compound, space group, method, remark, result
NaAgMoO4, No. 62, DFT (r2SCAN), -, calculated smallest direct gap 2.87 eV
Ca3Pm2UN6, No. 12, hybrid DFT (HSE06), 4f levels left out, calculated smallest direct gap 2.56 eV; bandgap calculated with spin–orbit coupling (SOC) 2.33 eV; calculated spin-orbit-corrected direct band-gap energy 2.48 eV